{"compound": "Ga4Se4TeS", "space_group": "C2/m", "method": "r2SCAN+rVV10", "computed bandgap [eV]": 0.00}
{"compound": "NaZrPO5", "space_group": "C2/c", "system": "+2.4% (001) biaxial strain", "method": "MACE-MPA-0 (machine-learned potential)", "mean atomic volume [Å3/atom]": 13.8}
{"compound": "InBiS2", "space_group": "R-3m", "system": "+2.4% (0001) biaxial strain", "method": "DFT (LDA)", "average DOS within approximately ±0.2 eV of the Fermi level [states/eV per atom]": 0.157, "average vF [10⁵ m/s]": 10.28}
{"compound": "NbRu4Al3", "space_group": "Cmmm", "system": "-0.8% (100) biaxial strain", "method": "DFT (r2SCAN)", "largest Nb–ligand distance in the first coordination shell [Å]": 3.035, "strain along the (100) plane normal [%]": 0.573}